With DFT-HSE06, we obtain for zinc-blende InP [F-43m] (-0.5% biaxial strain in the (001) plane) a computed lowest direct bandgap of 1.060 eV. In experiments on unstrained InP (F-43m), the band gap is 1.29 eV (298 K). Calculations on Al2BiLaO6 [R32] with PBE+D4 yield a computed lowest direct bandgap of 2.887 eV. With optB88-vdW, we obtain for CdZnGa4O8 [F-43m] a computed lowest direct bandgap of 1.863 eV. With GW (G0W0 from PBE), we obtain for zinc-blende GeSi a computed lowest direct bandgap of 2.139 eV.